Computed values

- Ta$_{3}$SeS$_{8}$ in P2$_{1}$/m, #11: r2SCAN resistivity times mean free path 19.6 10⁻¹⁶ Ω m², resistivity times mean free path, along the best axis 9.6 10⁻¹⁶ Ω m², resistivity times mean free path, along the worst axis 177.7 10⁻¹⁶ Ω m², spin polarisation of the current, negative for the minority spin 0.00 %
- ReHf$_{2}$B$_{2}$ in P4/mbm, #127: PBEsol resistivity times mean free path 19.3 10⁻¹⁶ Ω m², resistivity times mean free path, along the best axis 10.6 10⁻¹⁶ Ω m², resistivity times mean free path, along the worst axis 32.7 10⁻¹⁶ Ω m², spin polarisation of the current, negative for the minority spin 0.00 %
- Sm6Ni15As10 in P63/m: r²SCAN+rVV10 resistivity times mean free path 27.7 10⁻¹⁶ Ω m², resistivity times mean free path, along the best axis 13.9 10⁻¹⁶ Ω m², resistivity times mean free path, along the worst axis 55.2 10⁻¹⁶ Ω m², spin polarisation of the current, negative for the minority spin 0.00 %, ratio of the highest to the middle plasma frequency 2.3
- Ti$_{8}$LiC$_{7}$O$_{2}$ in P-3m1, #164: r2SCAN resistivity times mean free path 26.5 10⁻¹⁶ Ω m², resistivity times mean free path, along the best axis 18.3 10⁻¹⁶ Ω m², resistivity times mean free path, along the worst axis 236.9 10⁻¹⁶ Ω m², spin polarisation of the current, negative for the minority spin 0.00 %